First-principles data

- trigonal MnFe₃Se₄F₄ (P3m1, No. 156): TM (remark: doubtful: it includes the strain energy of another functional's geometry) enthalpy of mixing ΔH_mix from the P3m1 end members MnSeF and FeSeF 14.96 meV/atom
- monoclinic MnFeSe₂F₂ (Pm, No. 6): r2SCAN+rVV10 (remark: doubtful: it includes the strain energy of another functional's geometry) enthalpy of mixing ΔH_mix from the P3m1 end members MnSeF and FeSeF 9.599 meV/atom